Task: estimate the DFT (r2SCAN) result for a (001)-oriented surface of strontium platinum hydride SrPtH4 (Immm) (14.0 Å thick film).
Answer: IP 6.22 eV